According to DFT (r2SCAN), an O vacancy holding one H (charge +1) in a-In-Zn-O (cation ratio In:Zn = 1:2) (remark: not checked against measurements; a learned potential made the glass; without the cell's charged background, about 0.2 eV higher per unit of positive charge; with the core hole its sign may differ; some sites include a lasting rearrangement of the glass) has an average over 21 defect sites of the mean initial-state O 1s core-level binding-energy shift of O atoms within 4 Å of the defect, relative to the same atoms without the defect of 0.05 eV, an initial-state chemical shift of the O 1s binding energy (average for neighbouring O atoms up to 4 Å from the defect, relative to their own defect-free values, lower end of the range over 21 sites) of -0.11 eV and an initial-state O 1s core-electron binding energy shift (ΔCEBE) from the same atoms in the defect-free host, averaged over O within 4 Å of the defect, maximum of 21 sites sampled of 0.21 eV.
According to harmonic transition-state theory on optB88-vdW//rev-vdW-DF2, the reaction SiH4* + Cl* → SiH3* + HCl* on Rh(211) precovered with 5.6 Cl per nm² (1.07 nm² cell) (remark: the same calculation in rev-vdW-DF2 missed its lab check on clean surfaces' barriers; an adsorbed state may be short-lived; only an estimate, as no saddle converged) has a lg(k_rev/s⁻¹) at 300 °C, site-normalised, unit coverages of -3.7.
According to DD-PBE0 on HSE06 geometries, a Ti-on-Hf substitution (Ti_Hf) in zircon-type HfSiO4 (charge -1, spin 1/2, about D2d symmetry, nucleus: Ti with 8 O at 2.12 to 2.27 Å, part of the defect and with the most spin) (remark: not checked against measurements) has a ⁴⁷Ti QCC of 81.3 MHz.
At the PBEsol on r²SCAN+rVV10 geometries level, a freestanding Hf0.5Zr0.5O2 membrane with (-111) faces and 6 cation layers, derived from the monoclinic P21/c polymorph (Hf and Zr in alternate planes, with 2 H2O taken up on each face, doped with 1 Ge for Hf per 44 Å² cell, dopants in the outermost cation layer at the face with the higher vacuum level before doping) (remark: the same calculation in r2SCAN+rVV10 missed its lab check; includes a lasting rearrangement of the host) shows a ΔE_seg(Ge) relative to the middle of the film, < 0 if favorable of -0.544 eV per Ge.
At the DFT (r2SCAN) level, an O atom (bonded to 3 Ga; 3.49 Å from the defect) at an O vacancy holding one H (charge +1; as H on metal; the missing O was bonded to 2 In and 2 Ga; nearest metals Ga at 1.9 Å, In at 2.1 Å, In at 2.3 Å, Ga at 2.5 Å and Ga at 3.7 Å) in a-In-Ga-O (cation ratio In:Ga = 1:2) (remark: such values missed their lab check; a learned potential made the glass; the structure isn't a minimum in HSE06) shows a NQCC C_Q for ¹⁷O of 6.16 MHz and an asymmetry η_Q of the quadrupole coupling tensor of 0.28.
According to r²SCAN+rVV10, a free-standing wurtzite (P6_3mc) GaN(10-10) slab with 6 cation layers (2×1 cell, bare, doped with 1 In for Ga per 33 Å² cell, dopants in the outermost cation layer) (remark: not checked against measurements) has a solution energy (taking up wurtzite InN and giving off wurtzite GaN) of 0.099 eV per In and a vacuum-level offset of the doped film minus that of the undoped film (dopant-side face relative to the opposite face) of -0.51 eV.
At the r²SCAN + one-dimensional multiphonon theory with HSE06 coupling level, the B–C complex (B_Si–C_Si) in beta-Si3N4 (space group P6_3/m, #176) (net spin 2 μB at charge +1 and 1 μB at charge 0, in a metastable form at charge +1) (remark: one charge would lose its carrier to a band; from an extrapolated curve; such values missed their lab check badly, and real capture can be far faster) shows a direct multiphonon hole capture cross-section at 300 K, charge state 0 of 2.3e-18 cm².
At the level of a mean-field microkinetic model on rev-vdW-DF2 (worse than guessing on published processes), thermal ALD of CoSi2 on Co/Si-terminated CoSi2(110) from Co(CO)3(NO), then SiH2I2 (doses: 10 Pa for 2 s then 100 Pa for 10 s, with 5 s purges) (remark: this model missed its lab check; the model has no sink for the precursor's carbon, so any that stays limits growth; some by-products' volatility is assumed; saturation is unsure, as dense layers rebuild the surface; no growth of CoSi2, with solid Si3N4 favoured; that may be false, as this functional puts deposition too far uphill) shows a net Co GPC at 200 °C of 0.00 atoms/nm², a net Si GPC at 200 °C of 0.00 atoms/nm², a net Co GPC at 300 °C of 0.00 atoms/nm² and a net Si GPC at 300 °C of 0.00 atoms/nm².